DFT results

We ran RPBE on r2SCAN geometries on a cobalt interstitial defect (Coᵢ) in Ti₂AlC [P6₃/mmc, #194] (remark: not checked against measurements) and found that its dissolution energy of Co, referenced to bulk Co is 0.68 eV.
We ran PBEsol (partly with r2SCAN force constants) + T-matrix and Boltzmann transport on a strontium substitutional on silicon (SrSi) in 4H-SiC [P6₃mc, #186] (4H, Si(k) site, q = -2, free-carrier scattering neglected, directionally averaged) (remark: the same calculation in r2SCAN missed its lab check on dopants that give free carriers; the defect's scattering is probably a little low; may not be converged in the phonon mesh; from a small supercell, whose images affect the defect strongly) and found that its lattice thermal conductivity at room temperature for a defect concentration of 1 × 10¹⁷ cm⁻³ is 421 W/(m·K), its phononic thermal conductivity at room temperature with 1 × 10¹⁸ defects per cubic centimeter is 398 W/(m·K), its κL at room temperature with 1 × 10¹⁹ defects/cm³ is 301 W/(m·K) and its lattice contribution to the thermal conductivity at room temperature with 1 × 10²⁰ defects per cm³ is 134 W/(m·K).
When the reaction Ru(EtCp)* + H2 → RuH* + EtCpH on β-Si3N4(0001) with 6.0 OH and 6.0 NH per nm², carrying the product of O-H* + Ru(EtCp)2 → O-Ru(EtCp)* + EtCpH (1.50 nm² cell) is calculated with optB88-vdW//r2SCAN+rVV10 (remark: not checked against measurements; the slab has a lower form), the ΔE_rxn (separated reactants → adsorbed products) is 0.16 eV and the E(separated products) − E(separated reactants), with the surface annealed is 3.44 eV.
When a surface Al atom (bonded to 3 O, and to O of the adsorbate; 0.3 Å above the adsorbate-free surface's top heavy atom) beside intact adsorbed iPrOH on bare α-Al2O3(0001) (coverage 0.73 per nm²) is calculated with r2SCAN ΔSCF on r2SCAN+rVV10 geometries, the ΔBE(Al 2p3/2) vs. the substrate peak is -0.13 eV, the initial-state contribution to the Al 2p3/2 core-level shift relative to the substrate peak is -0.55 eV and the screening component of the substrate-referenced aluminum 2p3/2 binding-energy shift is 0.42 eV.
When the gas-phase reaction AlMe2(NC4H8) → AlMe2 + NC4H8 (NC4H8: pyrrolidino) is calculated with a collision-limit estimate on ωB97M-V//PBE0-D3(BJ) (remark: not checked against measurements), the log10 of the upper-bound first-order rate constant (s⁻¹) in the high-pressure limit at 200 °C is -24.8, the log10 of the upper-bound first-order rate constant (s⁻¹) in the high-pressure limit at 300 °C is -17.1 and the log10 of the upper-bound first-order rate constant (s⁻¹) in the high-pressure limit at 400 °C is -11.7.
We ran r2SCAN with HSE06 band edges on Cu on Mg's site in MgAl2O4 spinel [Fd-3m] (remark: less sure for a partly filled d or f shell; the carriers may be the host's own; a charge may not be stable; the host's gap may be too narrow; this method missed its lab check) and found that its (2+/1+) defect level above the top of the valence band is 0.60 eV and its (2+/1+) defect level below the bottom of the conduction band is 6.58 eV.
We ran PW6B95-D3(BJ)//ωB97X-D3(BJ) on the gas-phase reaction Si(CH3)3(NHSi(CH3)3) + Si(OH)(OSiH3)3 → Si(OH)(CH3)3 + Si(CH3)3(NHSi(OSiH3)3) (second reactant: a molecular model of a lone silanol; surface modeled: silica) (remark: not checked against measurements) and found that its activation enthalpy at 298 K relative to the separated reactants on the singlet surface is 78.3 kJ mol⁻¹.
When H₂ adsorbed at the bare (10-10) facet of AlN (intact molecule, surface coverage 1.08 nm^-2) is calculated with r2SCAN+rVV10 (remark: at best metastable, as a reacted form is lower in r2SCAN+rVV10), the net atoms-in-molecules (Bader) charge on the adsorbate is -0.05 e and the vacuum energy level shift on adsorption is -0.19 eV.
When a single Co adatom on monolayer h-BN is calculated with transition-state theory on rev-vdW-DF2 with r2SCAN+rVV10's prefactor (remark: the same calculation in r2SCAN+rVV10 missed its lab check on barriers; only a scale, as the barrier is under 3 kT), the Γ_hop per path in the easiest direction at 250 °C is 2.9e+11 s⁻¹ and the Γ_hop per path in the easiest direction at 400 °C is 5.2e+11 s⁻¹.
We ran DFT (r2SCAN) on H_O in low-density a-InGaZnO₄ (5.53 g/cm³) (charge 0, with H bonded to Ga at 1.60 Å, Zn at 1.87 Å, In at 2.44 Å, and 2.63 Å from the nearest O) (remark: a learned potential made the glass) and found that its Bader charge of H is -0.46 e.
We ran DFT (r2SCAN) on a free-standing 0.84 nm thick (001) film of NiSi [Pnma] (12 atomic layers, both faces Si-terminated and cut 0.59 Å above the next Ni layer, with 5.9 H atoms/nm² adsorbed in an ordered layer on the top face) (remark: not checked against measurements) and found that its [E(slab + n H) − E(slab) − (n/2) E(H₂)]/n without ZPE is -0.57 eV.
When the reaction Sc* + F* + SiI4(g) → ScI* + SiFI3(g) at a top Sc atom (originally bonded to 5 F) on fivefold site of ScF₃(100) (surface area of 1.62 nm² per cell) is calculated with HSE06-D3(BJ)//r2SCAN+rVV10 (remark: not checked against measurements), the ΔE_uptake of the ligand is -0.48 eV.